Calculated properties

crystal	space group	functional	result
Hf1 Rh4	I4/m, #87	r²SCAN	compression modulus 239 GPa
Ni1 Pt1 Sn2 Zn3	P6<sub>3</sub>/mmc, #194	r²SCAN	L* 79; CIELAB a* -3; yellowness (b*) -1; CIELAB chroma 3